Crystal	System	Functional	Remark	Thermodynamic charge-state transition energy (+2/+1) from the top of the silicon valence band [eV]	Thermodynamic charge-state transition energy (+2/0) from the top of the silicon valence band [eV]	Thermodynamic charge-state transition energy (+1/0) from the top of the silicon valence band [eV]
normal Si–Si bond in the vicinity of the Si(001)-SiO₂ interface (model no. 2)	1.9 Å into the Si from interface 1	HISS	one site in one model; one charge is only metastable; the same calculation in HSE06 missed its lab check	-0.09	-0.71	-1.33